First-principles data

We ran PBEsol on the (10-10) surface of CuZn in R-3m (3.8 Å film) and found that its surface energy γ is 1.36 J/m^2.